Simulation summary

According to PBEsol, Cd2Sn2As2BiSb (C2, no. 5) (+1.2% uniaxial strain parallel to [100]) has an energy relative to the unstrained structure of 0.582 meV/atom and a uniaxial tensile stress (negative in compression) of 0.476 GPa.